Calculated properties

crystal; symmetry; system; method; remark; result
Fe3GeZr2(10-10) surface; #194; a half layer of Ge termination above 2 Fe; r2SCAN; -; "local moment on the iron atoms nearest the surface 2.77 μ_B; local moment on the zirconium atoms nearest the surface 0.56 μ_B"
Co2InPr(100) surface; #51; a half layer of Co termination above PrCoIn; r2SCAN; 4f moments left out; local moment on the cobalt atoms nearest the surface 2.05 μ_B
Cu2Eu3P4Zn2(10-11) surface; #164; Eu (out of EuP) termination above Cu, P (out of EuP) and P; r2SCAN; -; local moment on the europium atoms nearest the surface 6.89 μ_B
Mg2MoB6; P6/mmm; (11-21) surface, ending in 3 B over Mg2Mo; r2SCAN; -; local moment on the molybdenum atoms nearest the surface 0.01 μ_B
VSe; P63/mmc; (11-20) surface, ending in Se over V; r2SCAN; -; local moment on the vanadium atoms nearest the surface 2.25 μ_B
Na2O3Ru(010) surface; #15; a half layer of Na2Ru2 termination above 2 O; r2SCAN; -; local moment on the ruthenium atoms nearest the surface 0.50 μ_B
Heusler MnNi2Sn(100) surface; #225; a half layer of Ni termination above MnSn; r2SCAN; -; local moment on the manganese atoms nearest the surface 3.83 μ_B
CuPt2F12; P-1; (011) surface, ending in F over F and F; r2SCAN+rVV10; -; local moment on the copper atoms nearest the surface 0.82 μ_B
C16H20CoN14S2(010) surface; #2; H (out of 3 H) termination above 2 H (out of H2N2), C (out of CH), C, H (out of CH), 2 N (out of H2N2), 2 H (out of 3 H) and CHN; r2SCAN+rVV10; -; local moment on the cobalt atoms nearest the surface 2.55 μ_B
Mn2Na14O9(0001) surface; #147; 3 Na termination above 3 O; r2SCAN+U; -; local moment on the manganese atoms nearest the surface 4.01 μ_B
rubidium nickel tribromide(21-30) surface; #194; a half layer of Ni termination above 2 Br; r2SCAN+U+rVV10; -; local moment on the nickel atoms nearest the surface 1.61 μ_B
CuFeMnS4(100) surface; #91; a half layer of S termination above a half layer of Mn, a half layer of S and Cu2MnFeS4; r2SCAN; -; "local moment on the manganese atoms nearest the surface 3.22 μ_B; local moment on the iron atoms nearest the surface 2.83 μ_B"
barium hexahydroxocuprate(II); #14; (10-1) facet, H termination above O; r2SCAN; -; local moment on the copper atoms nearest the surface 0.66 μ_B
Mn5Ge2; Ibam; (110) surface, ending in Mn over Ge; r2SCAN; -; local moment on the manganese atoms nearest the surface 3.99 μ_B
NiMn2O6; P-31m; (10-11) surface, ending in O over O and Mn; r2SCAN; -; "local moment on the manganese atoms nearest the surface 1.49 μ_B; local moment on the nickel atoms nearest the surface 1.67 μ_B"
MnNbF6; Fm-3m; (100) surface, ending in F over MnNbF4; r2SCAN+U; -; "local moment on the manganese atoms nearest the surface 4.20 μ_B; local moment on the niobium atoms nearest the surface 0.42 μ_B"
Co3Ga2Ge(130) surface; #65; a half layer of Ga2Ge termination above 3 Co; r2SCAN; -; local moment on the cobalt atoms nearest the surface 1.00 μ_B
Gd2Tl; P63/mmc; (10-10) surface, ending in half a plane of Gd over GdTl; r2SCAN; -; local moment on the gadolinium atoms nearest the surface 7.71 μ_B
AlFe6Si(112) surface; #123; AlFe6Si termination above AlFe6Si; r2SCAN; -; local moment on the iron atoms nearest the surface 2.73 μ_B
AlO4V2(101) surface; #141; a half layer of V termination above Al; r2SCAN; -; local moment on the vanadium atoms nearest the surface 1.82 μ_B
AgTiF6; P-1; (001) surface, ending in half a plane of Ag over 2 F; r2SCAN; -; local moment on the silver atoms nearest the surface 0.56 μ_B
GeMnO4(010) surface; #65; O termination above MnGeO2; r2SCAN+U; -; local moment on the manganese atoms nearest the surface 2.54 μ_B
β-YF3-type ytterbium fluoride(001) surface; -; 2 F termination above F; r2SCAN; -; local moment on the ytterbium atoms nearest the surface 0.96 μ_B
SmCo2In; Pmma; (001) surface, ending in In over Sm; r2SCAN; 4f moments left out; local moment on the cobalt atoms nearest the surface 1.79 μ_B